Simulation summary

At the r²SCAN+rVV10 level, the reaction O-H* + POCl3 → O-POCl2* + HCl (first ligand exchange) on α-cristobalite SiO2(101) with 4.9 single silanols per nm² (1.63 nm² cell) shows a zero-point correction to the activation barrier (from the adsorbed state) of -0.05 eV, a zero-point correction to the transition-state energy (relative to the separated reactants) of -0.02 eV, a zero-point correction to the adsorption energy before reaction of 0.03 eV and a zero-point correction to the reaction energy (from the separated reactants to the separated products) of -0.09 eV.